* (111) face of bare aluminum, ordered monolayer of the amine C4H11N (R-NH2 → RNH2*, R = butyl), 4.15 molecules per nm², 2 per cell: rev-vdW-DF2 (remark: not checked against measurements; a thicker slab binds a little more weakly) grafting energy per molecule from the vapour onto the ungrafted surface (favourable when negative) -0.91 eV, areal reaction energy ΔE/A (uncoated surface and gas as reference, ΔE < 0 favorable) -3.8 eV/nm²
* non-crystalline In–Ga–Zn oxide with [In]:[Ga]:[Zn] = 1:3:6, O atom (bonded to 2 Ga and 2 Zn at 1.91 to 2.19 Å), defect-free, quenched sample 5: HSE06 on r²SCAN geometries (remark: such values missed their lab check; a learned potential made the glass) electric quadrupole coupling constant C_Q of the O-17 nucleus 3.74 MHz
* the aqueous cleavage of the Sn-O bond of Sn(CH3)2(OH)-OSn(OH)2CH3 (a cluster model of a tin-oxo resist) by HCl, 3 further explicit waters, etchant at 1 mol/L, its parts already together, a path on which the metal first binds the new group: r²SCAN-D4/SMD//B3LYP-D4 (remark: this method missed its lab check; no saddle was found, so a constrained structure stands in for it; includes the metal's uptake of water; the metal may hold too few waters; forms with a further bridge, which can be much lower, were left out) free energy of the second transition state (Sn–O bond breaking) relative to the isolated reactants at 25 °C -31.8 kJ/mol
* monolayer of MoS2, then modified (S replaced by 2 O: 2.9 per nm²), recoil ejection of MoO from the surface, kick along the outward normal to the group MoO as a whole, which has 1 Mo-S and 3 Mo-O bonds to the surface and whose Mo lies 1.53 Å below the highest atom, 1.40 nm² cell at 0 K, one trajectory after a recoil of 9.188 eV, the departing fragment being the kicked atoms with any ligands that hung on them, less any that have broken away: r²SCAN molecular dynamics peak force opposing the fragment's departure 4.53 eV/Å, vertical rise of the escaping fragment at the force maximum 0.47 Å
* V_O near the a-SiO2/β-Ga2O3(-201) interface, 0.4 Å into the amorphous SiO2 from interface 1, total charge +2, reaction: H in the O vacancy + H on a nearby anion → the vacancy + H2: HSE (remark: one path at one site in one model; an end point may not be fully relaxed; more than one step, with one saddle converged; the reactants have a lower arrangement; not checked against measurements) forward reaction barrier 0.55 eV
* fivefold-coordinated site on CrF3(01-12), reaction Cr(acac)* + 2 F* → Cr vacancy + CrF2(acac)(g) at a top Cr atom (originally bonded to 5 F), 1.27 nm² cell: rev-vdW-DF2//r²SCAN+rVV10 (remark: not checked against measurements; includes a rearrangement of the surface; its electronic state is in doubt) etch product desorption energy 5.71 eV
* HfC [Fm-3m, cubic], vacancy-mediated migration of Y, on Hf's site, paired with a vacancy of Hf: r²SCAN (remark: not checked against measurements; a lower path may be missing; activation energies built on it missed their lab check) 3D migration barrier 5.27 eV, highest saddle-point energy for solute jumps, relative to the most stable solute–vacancy pair 3.69 eV
* Si2H6 on fluorinated anatase TiO2(101), 5.2 terminal + 5.2 bridging F per nm², coverage 0.86 per nm², intact: r²SCAN+rVV10 (remark: at best metastable, as a reacted form is lower in r2SCAN+rVV10) substrate deformation energy E_def,sub 0.00 eV, E(adsorbate in adsorbed geometry) − E(relaxed free adsorbate) 0.00 eV, ΔE_int of the deformed adsorbate and slab -0.29 eV, E_ads,nl (nonlocal dispersion part of the adsorption energy) -0.21 eV
* the reaction AlH2(iPr-amd)* → AlH2* + iPr-amd* on Al/Cu-terminated η2-CuAl(001) (axes b < c < a), iPr-amd: N,N'-diisopropylacetamidinate: harmonic transition-state theory on rev-vdW-DF2 (remark: this method missed its lab check on barriers; the barrier may be too low, as DFT didn't follow the whole path) log10 k_fwd (s⁻¹) at 200 °C 4.3, log10 k_fwd (s⁻¹) at 300 °C 5.8, log10 k_fwd (s⁻¹) at 400 °C 6.8, log₁₀(k_−1/s⁻¹), reverse step, per site with θ = 1 for each reacting adsorbate, T = 300 °C 5.1, log10 of the reaction probability per gas-surface collision at 300 °C 0.0
* the aqueous half-reaction [GeCl2(OH)2(H2O)] + 2 e⁻ ⇌ [GeCl2(OH)2]²⁻ + H2O: LC-ωPBE-D3(BJ)/SMD//B3LYP-D4 with no outer waters and a literature proton hydration energy (remark: the same calculation in ωB97M-V/SMD missed its lab check; the method's mean absolute error on like measurements is 0.44 V) standard electrode potential relative to the standard hydrogen electrode (SHE) -0.60 V
* SiO2 on pseudomorphic Si0.5Ge0.5(001) with the in-plane lattice constant of Si, Si dangling bond (backed by two Si and one Ge, a model of the Pb1 centre) with added H near the interface, 1.0 Å into the Si0.5Ge0.5 from interface 1: HSE (remark: one site in one model) total spin magnetic moment (q = 0) 0.00 μ_B
* hydroxylated (0001) surface of α-quartz SiO2 with 9.7 geminal silanol groups nm⁻², etch step (*O)2SiF(OH) + HF(g) + NH3(g) → (*O)SiF2(OH) + *OH + NH3(g) (HF breaking the Si-O back bond, with NH3 as the proton's relay), 1.44 nm² cell: HSE06-D3(BJ)//r²SCAN+rVV10 (remark: not checked against measurements) ΔE_r from isolated reactants to desorbed products -0.22 eV, reaction energy from the separated reactants to the adsorbed products, before desorption -0.30 eV, E_des(product) 0.08 eV
* alpha-Al2O3 [R-3c, rhombohedral], Pb atom occupying an Al lattice site (Pb_Al), charge 0, spin 1/2, about C3 symmetry, nucleus: Al with 6 O at 1.82 to 1.99 Å, 2.95 Å from the atom with the most spin, mean of 3 alike: DD-PBE0 on HSE06 geometries (remark: the isotropic part lacks core polarization) a_iso(²⁷Al) -4.45 MHz, ²⁷Al dipolar hyperfine coupling b (A_∥ = a_iso + 2b) 0.35 MHz
* SiHCl2 on Si-terminated NiSi2(111) with 15.6 preadsorbed Si atoms per nm², 1.15 nm² cell: rev-vdW-DF2 (remark: the surface itself rearranges; the layer rearranges into a lower form than its reference) sum of net atomic Bader charges over the adsorbate -0.12 e, change in work function due to adsorption -0.09 eV, harmonic ν_max of the adsorbate 2166 cm-1
* zinc-blende GaAs, As on the Ga site paired with a Se atom occupying an As lattice site (As_Ga–Se_As), in its lowest form at each charge: DD-r²SCAN relaxation volume of the defect with charge +1, electron chemical potential at the VBM 11.9 Å3, relaxation volume in charge state +1 with the Fermi level at the conduction band minimum 30.1 Å3, sensitivity of the defect formation energy to biaxial tensile strain in the (001) plane, charge state +1, electron chemical potential at the VBM -64 meV/%, strain derivative of the defect formation energy for uniaxial stress along [110] (tensile strain positive), charge state +1, E_F at the VBM, minimum over defect orientations -79 meV/%, maximum strain derivative of the defect formation energy over orientations, uniaxial tension along [110], charge state +1, Fermi level at the VBM 17 meV/%
* cubic Dy2O3, Cr in an interstitial position (Cr_i): r²SCAN with HSE06 band edges (remark: a lower state may be missing; less sure for a partly filled d or f shell; the host's gap may be too narrow) (+/2+) defect level above the top of the valence band 4.00 eV, (+/2+) defect level below the bottom of the conduction band 1.45 eV, (0/+) defect level above the top of the valence band 4.70 eV, donor ionization energy (0/+) 0.75 eV